Computed values

* Ti3TaNb2Mn3Ru3 (Cmm2): SOGGA N(E) within ~0.4 eV of E_F 0.364 states/eV per atom, mixing energy relative to TiNbMnRu and TiTaMnRu in the P4mm structure 0.14 meV/atom
* HfCuAl2 (C2/m): DFT (PBEsol) N(E) within ~0.4 eV of E_F 0.380 states/eV per atom
* Sc4TiVPd6 (C2/m): r2SCAN meta-GGA (remark: doubtful) N(E) within ~0.4 eV of E_F 0.729 states/eV per atom, degree of spin polarisation around E_F 4.55 %, Γ-point frequency of the computational cell's topmost phonon branch 247.7 cm^-1, max. atomic spin moment m_s 2.688 Bohr magnetons
* Sm6IrO12 (R-3), on the lattice of La6IrO12: DFT (PBEsol) N(E) within ~0.4 eV of E_F 2.241 states/eV per atom, degree of spin polarisation around E_F 82.41 %, max. atomic spin moment m_s 4.982 Bohr magnetons
* Sc2ZrPdPt2 (C2/c): DFT-LDA N(E) within ~0.4 eV of E_F 0.549 states/eV per atom
* Y4ZrSc3P4 (C2/m): r2SCAN meta-GGA N(E) within ~0.4 eV of E_F 0.996 states/eV per atom, Γ-point frequency of the computational cell's topmost phonon branch 280.7 cm^-1, mixing energy relative to YScP and YZrP in the I4/mmm structure 8.840 meV/atom
* WAlSe3S (Amm2): SOGGA (remark: doubtful: the cells may differ in a second way, such as a distortion that only some of them made, so their differences needn't come from the stated change) N(E) within ~0.4 eV of E_F 0.417 states/eV per atom
* LaRhGe3 (Fmm2): HSE06 hybrid DFT N(E) within ~0.4 eV of E_F 0.257 states/eV per atom
* TaPd3 (Fmmm): MS2 N(E) within ~0.4 eV of E_F 0.386 states/eV per atom
* Ti2Cd (C2/m): WC (remark: doubtful: the average over energy may be far from the value at the Fermi level itself, and can even change the other way) N(E) within ~0.4 eV of E_F 0.783 states/eV per atom
* Ta3Te2 (I4/mmm): rVV10 N(E) within ~0.4 eV of E_F 0.577 states/eV per atom
* Zr6Ti4AgPd (I4/mmm): DFT (PBEsol) N(E) within ~0.4 eV of E_F 1.126 states/eV per atom, shear modulus (VRH average) 38.52 GPa, Hill-averaged Young's modulus 103.8 GPa, elastic stiffness constant C11 149.7 GPa, elastic stiffness constant C12 82.65 GPa, elastic stiffness constant C13 105.0 GPa
* Ti3CuN2 (P63/mmc), on the lattice of Ti3ZnN2: DFT-LDA N(E) within ~0.4 eV of E_F 0.651 states/eV per atom
* Zr3CuAu2Ga3Sn3 (P-1), -3% biaxial strain in the (010) plane: HISS N(E) within ~0.4 eV of E_F 0.298 states/eV per atom, strain energy 18.96 meV/atom, average in-plane stress (tensile positive) -5.536 GPa
* L12 Pt3Sn: optPBE-vdW N(E) within ~0.4 eV of E_F 0.358 states/eV per atom, Γ-point frequency of the computational cell's topmost phonon branch 166.8 cm^-1
* Sc6B2InSn (Fm-3m): DFT-LDA N(E) within ~0.4 eV of E_F 0.707 states/eV per atom, shear modulus (VRH average) 69.33 GPa, Hill-averaged Young's modulus 166.1 GPa, Γ-point frequency of the computational cell's topmost phonon branch 556.8 cm^-1, mixing energy relative to Sc3BSn and Sc3BIn in the Pm-3m structure -6.784 meV/atom, polycrystalline Poisson's ratio ν (Hill average) 0.198
* ordered PtTe0.5S1.5 (P-3m1): rVV10 N(E) within ~0.4 eV of E_F 0.225 states/eV per atom, shear modulus (VRH average) 28.52 GPa, Hill-averaged Young's modulus 71.42 GPa, elastic stiffness constant C11 157.7 GPa, elastic stiffness constant C12 52.27 GPa, elastic stiffness constant C13 31.48 GPa
* Nb2Ni4Al3Ge3 (I4/mmm), at 10 GPa: r2SCAN+rVV10 N(E) within ~0.4 eV of E_F 0.303 states/eV per atom
* W6AlGa2C3 (Cm): SG4 N(E) within ~0.4 eV of E_F 0.595 states/eV per atom, mixing energy relative to W2GaC and W2AlC in the R3m structure 3.714 meV/atom
* Nb3Mn2Pd (P4/mmm): DFT (PBEsol) N(E) within ~0.4 eV of E_F 0.705 states/eV per atom
* Ti2Pt2S3Se5 (Pm), +2.25% uniaxial strain along [001]: optB86b-vdW N(E) within ~0.4 eV of E_F 0.298 states/eV per atom
* W2Ti2S7Se (P3m1), +1.5% biaxial strain in the (0001) plane: r2SCAN+SOC N(E) within ~0.4 eV of E_F 0.280 states/eV per atom
* TaNb3V4Al4 (Pmm2): r2SCAN+SOC N(E) within ~0.4 eV of E_F 0.806 states/eV per atom
* Ta3TiCo2 (Fmm2): r2SCAN meta-GGA N(E) within ~0.4 eV of E_F 0.971 states/eV per atom
* HfTiNbPd (Cmm2): DFT (PBEsol) N(E) within ~0.4 eV of E_F 0.948 states/eV per atom
* ordered Ta1.5Nb0.5Mn (Fmm2): r2SCAN meta-GGA N(E) within ~0.4 eV of E_F 1.121 states/eV per atom, Γ-point frequency of the computational cell's topmost phonon branch 264.8 cm^-1, mixing energy relative to Nb2Mn and Ta2Mn in the I4/mcm structure 70.95 meV/atom
* TaNi2Ge3 (P4/mmm): SCAN+rVV10 N(E) within ~0.4 eV of E_F 0.516 states/eV per atom
* Ga3NSb2 (Pmm2), on the lattice of Ga3NAs2: r2SCAN meta-GGA N(E) within ~0.4 eV of E_F 0.156 states/eV per atom
* TaSn3S5Se3 (Pm), on the lattice of VSn3S5Se3: rVV10+SOC N(E) within ~0.4 eV of E_F 0.208 states/eV per atom
* NbO2 (R3m): r2SCAN meta-GGA N(E) within ~0.4 eV of E_F 0.597 states/eV per atom
* Nb2Ir3Pt3 (Fmmm): r2SCAN-L N(E) within ~0.4 eV of E_F 0.619 states/eV per atom, mixing energy relative to NbIr3 and NbPt3 in the Pm-3m structure -2.090 meV/atom
* ZrNbGe (P4/nmm): HSE06 hybrid DFT N(E) within ~0.4 eV of E_F 0.332 states/eV per atom, Γ-point frequency of the computational cell's topmost phonon branch 294.7 cm^-1